Simulation summary

When an ordered substitutional alloy with Te occupying 1/16 of the Mo sites in molybdenum in Im-3m, cubic (Mo15Te (Pm-3m), neutral cell) is calculated with r2SCAN (remark: good to about 1 Å³), the (V_alloy − V_host) per Te atom is 3.6 Å^3.